{"formula": "orthorhombic neodymium cuprate", "sg": "Cmce", "xc": "r²SCAN+U", "bulk modulus B0 [GPa]": 146}
{"formula": "triclinic V2Mo2O11", "sg": "P1", "xc": "r²SCAN+U", "bulk modulus B0 [GPa]": 94}
{"formula": "rhombohedral ZnInGa3ON4", "sg": "R3m", "xc": "r²SCAN+rVV10", "bulk modulus B0 [GPa]": 174}
{"formula": "monoclinic CuSiTe2", "sg": "C2/m", "xc": "r²SCAN+rVV10", "bulk modulus B0 [GPa]": 41}
{"formula": "Mo3AlGe3Si2", "sg": "P1", "xc": "r2SCAN", "bulk modulus B0 [GPa]": 190}
{"formula": "trigonal Ca3Cu2Zn2P4", "sg": "P-3m1", "xc": "r2SCAN", "bulk modulus B0 [GPa]": 78}
{"formula": "Chevrel-phase LaMo6Se8", "xc": "r2SCAN", "bulk modulus B0 [GPa]": 74}
{"formula": "thortveitite (Sc2Si2O7)", "sg": "C2/m", "xc": "r²SCAN+rVV10", "bulk modulus B0 [GPa]": 175}